Calculated properties

[HSE06 ΔSCF on r2SCAN+rVV10 geometries] gaseous (3-aminopropyl)triethoxysilane (APTES), C atom (bonded to 2 H, O and C; one of 3 alike), isolated-molecule calculation: C 1s CEBE (vs. vacuum, calibrated to one measured line) = 291.88 eV, carbon 1s core-electron binding energy shift (ΔCEBE) from C bonded to 4 H in gaseous CH4 = 1.04 eV
[PBEsol ΔSCF on r2SCAN+rVV10 geometries] clean (110)-oriented RuAl surface, C atom (bonded to O and Co; one of 3 alike) of intact adsorbed dicobalt hexacarbonyl tert-butylacetylene, surface coverage 1.00 nm⁻² (remark: its lab check passed, but had no case like this; at best metastable, as a reacted form is lower): EB(C 1s) (EF = 0, calibrated to one experimental line) = 286.39 eV
[HSE06 ΔSCF on r2SCAN+rVV10 geometries] α-cristobalite SiO2(101) with 4.9 single silanols per nm², C atom (in C16H41N4Nb; bonded to N and 3 C) of reacted Nb(NtBu)(NEt2)3 (turned into C16H41N4Nb (with H2 from the slab, on O)), coverage 0.61 per nm² (remark: its lab check passed, but had no case like this; other products may be lower): C 1s core-level binding energy (CLBE, from the surface's pre-adsorption vacuum level, aligned to one measured peak) = 291.71 eV
[r2SCAN ΔSCF on r2SCAN+rVV10 geometries] uncovered (111) face of copper, C atom (bonded to 3 H and Si; one of 3 alike) of intact adsorbed SiHMe3, surface coverage 1.14 nm⁻² (remark: its lab check passed, but had no case like this; the hole is probably overscreened in this small cell): EB(C 1s) (EF = 0, calibrated to one experimental line) = 284.60 eV
[PBEsol ΔSCF on r2SCAN+rVV10 geometries] uncovered (110) face of molybdenum, C atom (bonded to 3 H and C; one of 2 alike) of intact adsorbed AlMe2(OiPr), surface coverage 0.89 nm⁻² (remark: its lab check passed, but had no case like this; at best metastable, as a reacted form is lower): EB(C 1s) (EF = 0, calibrated to one experimental line) = 284.86 eV
[PBEsol ΔSCF on r2SCAN+rVV10 geometries] hydroxylated α-Al2O3(0001) (15.3 bridging OH/nm²), C atom (in C2H5S; bonded to 2 H, C and S) of the adsorbed product of the step OH* + EtSH → SEt* + H2O, surface coverage 0.73 nm⁻² (remark: its lab check passed, but had no case like this; the product may have lower forms): C 1s core-level binding energy (CLBE, from the surface's pre-adsorption vacuum level, aligned to one measured peak) = 289.22 eV
[r2SCAN ΔSCF on r2SCAN+rVV10 geometries] 2×1-reconstructed Si(100) slab with both atoms of every dimer singly H-terminated, C atom (in C13H17HfO; bonded to 3 H and C; 3.8 Å above the adsorbate-free surface's top heavy atom) of the adsorbed product of the step Si-H* + Hf(MeCp)2Me(OMe) → Si-Hf(MeCp)2(OMe)* + CH4, surface coverage 0.85 nm⁻² (remark: its lab check passed, but had no case like this; the product may have lower forms): C 1s core-level binding energy (CLBE, from the surface's pre-adsorption vacuum level, aligned to one measured peak) = 290.15 eV
[r2SCAN ΔSCF on r2SCAN+rVV10 geometries] Ru(0001)-(2×2) with 0.25 ML of O in hcp sites, C atom (in C8H13Pt; bonded to 3 C and Pt) of the adsorbed product of the step Pt(MeCp)Me3 → Pt(MeCp)Me2* + Me*, surface coverage 0.99 nm⁻² (remark: its lab check passed, but had no case like this; the product may have lower forms): EB(C 1s) (EF = 0, calibrated to one experimental line) = 284.80 eV
[PBEsol ΔSCF on r2SCAN+rVV10 geometries] OH-terminated amorphous InGaZnO4 (6.9 OH nm⁻²), C atom (in CH3Al; bonded to 3 H and Al) of the adsorbed product of the step O-H* + O-AlMe2* → (O)2AlMe* + CH4 (earlier: AlMe3 monomer binds at O-H and loses Me as CH4), surface coverage 0.86 nm⁻² (remark: its lab check passed, but had no case like this; one small patch, and a learned potential made the glass; the surface is metastable, as it has a lower form; the product may have lower forms): C 1s core-level binding energy (CLBE, from the surface's pre-adsorption vacuum level, aligned to one measured peak) = 287.97 eV
[r2SCAN ΔSCF on r2SCAN+rVV10 geometries] clean (001)-oriented C54 TiSi2 surface, C atom (bonded to 3 H and Si; one of 3 alike) of intact adsorbed SiMe3(NMe2), surface coverage 0.64 nm⁻² (remark: its lab check passed, but had no case like this; the thin slab distorts; the surface is metastable, as it has a lower form; a bond of the surface opens; the hole is probably overscreened in this small cell; a charge-transfer final state, so the main line may lie higher): EB(C 1s) (EF = 0, calibrated to one experimental line) = 285.59 eV
[HSE06 ΔSCF on r2SCAN+rVV10 geometries] gaseous isopropoxodimethylaluminium dimer ([AlMe2(OiPr)]2), C atom (bonded to 3 H and Al; one of 4 alike), isolated-molecule calculation (remark: its lab check passed, but lacked some of these elements): C 1s CEBE (vs. vacuum, calibrated to one measured line) = 288.95 eV, carbon 1s core-electron binding energy shift (ΔCEBE) from C bonded to 4 H in gaseous CH4 = -1.89 eV
[RPBE ΔSCF on r2SCAN+rVV10 geometries] gaseous acetaldehyde (MeCHO), C atom (bonded to H, O and C), isolated-molecule calculation: C 1s CEBE (vs. vacuum, calibrated to one measured line) = 293.87 eV, carbon 1s core-electron binding energy shift (ΔCEBE) from C bonded to 4 H in gaseous CH4 = 3.03 eV
[r2SCAN ΔSCF on r2SCAN+rVV10 geometries] clean CoSi2(111) surface with Si–Co–Si trilayer termination, C atom (bonded to 3 H and C; one of 2 alike) of intact adsorbed AlMe2(OiPr), surface coverage 0.91 nm⁻² (remark: its lab check passed, but had no case like this; at best metastable, as a reacted form is lower): EB(C 1s) (EF = 0, calibrated to one experimental line) = 284.61 eV
[PBEsol ΔSCF on r2SCAN+rVV10 geometries] clean monoclinic ZrO2(-111) surface, C atom (bonded to 3 F and C; one of 2 alike) of intact adsorbed hexafluoroacetylacetone (enol), surface coverage 0.75 nm⁻² (remark: its lab check passed, but had no case like this; at best metastable, as a reacted form is lower): C 1s core-level binding energy (CLBE, from the surface's pre-adsorption vacuum level, aligned to one measured peak) = 297.09 eV
[r2SCAN ΔSCF on r2SCAN+rVV10 geometries] uncovered (110) face of tungsten, C atom (in C8H10O2Ru; bonded to O and Ru, and to 2 W of the surface) of the adsorbed product of the step Ru(dmbd)(CO)3 → Ru(dmbd)(CO)2* + CO* (dmbd = 2,3-dimethylbutadiene), surface coverage 0.88 nm⁻² (remark: its lab check passed, but had no case like this; the product may have lower forms): EB(C 1s) (EF = 0, calibrated to one experimental line) = 284.98 eV
[RPBE ΔSCF on r2SCAN+rVV10 geometries] gaseous formic acid (HCOOH), C atom (bonded to H and 2 O), isolated-molecule calculation: C 1s CEBE (vs. vacuum, calibrated to one measured line) = 295.44 eV, carbon 1s core-electron binding energy shift (ΔCEBE) from C bonded to 4 H in gaseous CH4 = 4.59 eV
[r2SCAN ΔSCF on r2SCAN+rVV10 geometries] clean (10-10)-oriented AlN surface, C atom (bonded to 2 O and C, and to N of the surface) of intact adsorbed acetic acid, surface coverage 1.08 nm⁻² (remark: its lab check passed, but had no case like this; at best metastable, as a reacted form is lower): C 1s core-level binding energy (CLBE, from the surface's pre-adsorption vacuum level, aligned to one measured peak) = 292.64 eV
[PBEsol ΔSCF on r2SCAN+rVV10 geometries] hydroxylated monoclinic HfO2(-111), with 2.3 terminal OH and 2.3 bridging OH per nm², C atom (in C6H6N; bonded to H and 2 C; one of 5 alike) of the adsorbed product of the step OH* + aniline → NHPh* + H2O, coverage 0.76 per nm² (remark: its lab check passed, but had no case like this; the product may have lower forms): C 1s core-level binding energy (CLBE, from the surface's pre-adsorption vacuum level, aligned to one measured peak) = 289.29 eV
[RPBE ΔSCF on r2SCAN+rVV10 geometries] gaseous octamethylcyclotetrasiloxane (OMCTS), C atom (bonded to 3 H and Si; one of 8 alike), isolated-molecule calculation: C 1s CEBE (vs. vacuum, calibrated to one measured line) = 289.73 eV, carbon 1s core-electron binding energy shift (ΔCEBE) from C bonded to 4 H in gaseous CH4 = -1.11 eV
[RPBE ΔSCF on r2SCAN+rVV10 geometries] bare Rh(111), C atom (in CO; bonded to O, and to 3 Rh of the surface) of the adsorbed product of the step Ru(dmbd)(CO)3 → Ru(dmbd)(CO)2* + CO* (dmbd = 2,3-dimethylbutadiene), coverage 1.01 per nm² (remark: its lab check passed, but had no case like this; the product may have lower forms): EB(C 1s) (EF = 0, calibrated to one experimental line) = 285.22 eV
[RPBE ΔSCF on r2SCAN+rVV10 geometries] uncovered (111) face of iridium, C atom (in C9H15Pt; bonded to 2 H and C, and to Ir of the surface) of the adsorbed product of the step Pt(MeCp)Me3 → C9H15Pt* + H* (Pt(MeCp)Me3 dissociates at a C-H bond of the ring's methyl), surface coverage 0.98 nm⁻² (remark: its lab check passed, but had no case like this; the product may have lower forms): EB(C 1s) (EF = 0, calibrated to one experimental line) = 283.82 eV
[PBEsol ΔSCF on r2SCAN+rVV10 geometries] 4H-SiC(000-1):H (one H on every first-layer C), surface C atom (bonded to 3 Si, and to O of the adsorbate; level with the adsorbate-free surface's top heavy atom) beside reacted atomic O (turned into OH (with H from the slab, on C)), surface coverage 1.02 nm⁻² (remark: other products may be lower): C 1s core-level binding energy (CLBE, from the surface's pre-adsorption vacuum level, aligned to one measured peak) = 287.80 eV, ΔEB(C 1s) relative to the substrate line = 1.65 eV
[HSE06 ΔSCF on r2SCAN+rVV10 geometries] bare (0001)-oriented β-Si3N4 surface, C atom (bonded to 3 H and N; one of 8 alike) of intact adsorbed Hf(NMe2)4, surface coverage 0.67 nm⁻² (remark: its lab check passed, but had no case like this; the surface is metastable, as it has a lower form; partly dissociated, with a bond stretched by over 18%): C 1s core-level binding energy (CLBE, from the surface's pre-adsorption vacuum level, aligned to one measured peak) = 291.23 eV